Computed values

## YScHf (Cmcm)
r²SCAN results
interband ε$_2$ averaged over 800–2500 nm: 33

## RuP$_3$O$_9$ (#15)
r²SCAN results
VB1–VB2 splitting in the spin channel of the VBM: 0.00 eV